First-principles data

AuRh₇ (space group Fm3̄m), +2.4% uniaxial deformation along [110] by PBEsol => density of states within about 0.2 eV of the Fermi level 1.653 states/eV per atom, energy relative to the unstrained cell 8.123 meV/atom, uniaxial stress, positive in tension 7.439 GPa
CoIrAl₂ (space group I4/mmm) by PBEsol => density of states within about 0.2 eV of the Fermi level 0.441 states/eV per atom
Ni₈Zn (space group I4/mmm) by LDA => density of states within about 0.2 eV of the Fermi level 1.652 states/eV per atom, spin polarisation near the Fermi level -64.07 %, largest spin moment on one atom 0.467 μB
CrPt₂ (space group Immm), at the lattice parameters of NbPt₂ by r²SCAN+rVV10 => density of states within about 0.2 eV of the Fermi level 1.241 states/eV per atom, mean Fermi velocity 3.542 10⁵ m/s, spin polarisation near the Fermi level 61.55 %, largest spin moment on one atom 3.283 μB